Calculated properties

## tetragonal In2AlSb3 (space group I-4m2, #119)
r2SCAN results
formation energy: -0.23 eV per atom

## rhombohedral Al2AsSb (11-20) surface (space group R3m, #160), t_film = 4.2 Å
r2SCAN+rVV10 results
remark: doubtful: it includes the strain energy of another functional's geometry
surface energy: 0.65 J/m²

## tetragonal SnSi2Ge3 (space group I-4m2, #119)
HSE06 results
calculated smallest direct gap: 0.873 eV

## GeTiO3 (space group R-3), sheet, 1 layer
rev-vdW-DF2 results
mean electron effective mass: 3.08 electron masses